Simulation summary

Pd2NiTe2 in Ibam, (010) surface, 16.9 Å film
functional: HSE
N(E) within ~0.2 eV of EF: 0.404 states/eV per atom

LaIrNi2 (11-20) in R3m, 6.3 Å thick
functional: GGA-PBEsol
N(E) within ~0.2 eV of EF: 1.040 states/eV per atom

Rh2Pt (0001) in P-3m1, 6.6 Å thick
functional: HSE
N(E) within ~0.2 eV of EF: 1.524 states/eV per atom

cobalt digermanide (CoGe2) in I4/mcm
functional: HSE
N(E) within ~0.2 eV of EF: 0.286 states/eV per atom

La2PtAs (010) in Cmcm, 11.8 Å thick
functional: GGA-PBEsol
N(E) within ~0.2 eV of EF: 0.564 states/eV per atom

ordered Ta0.5Nb0.5N (10-10) in P-62m, 10.3 Å thick
functional: HSE12
N(E) within ~0.2 eV of EF: 0.197 states/eV per atom

La2Ir2Cu in Immm, (100) surface, 6.4 Å film
functional: GGA-PBEsol
remark: doubtful
N(E) within ~0.2 eV of EF: 0.731 states/eV per atom

ZrRhCuIn (110) in F-43m, 4.5 Å thick
functional: HSE
N(E) within ~0.2 eV of EF: 0.962 states/eV per atom

Cu7Zn2 in P-62m, (10-10) surface, 12.0 Å film
functional: GGA-PBEsol
N(E) within ~0.2 eV of EF: 0.361 states/eV per atom

YCu4Zn2 (101) in I4/mmm, 7.8 Å thick
functional: GGA-PBEsol
N(E) within ~0.2 eV of EF: 0.554 states/eV per atom

Zr3TaSi2 in Fmm2
functional: HSE
N(E) within ~0.2 eV of EF: 0.356 states/eV per atom

Ti2NiZn5 (100) in I4/mmm, 5.7 Å thick
functional: r²SCAN
N(E) within ~0.2 eV of EF: 0.785 states/eV per atom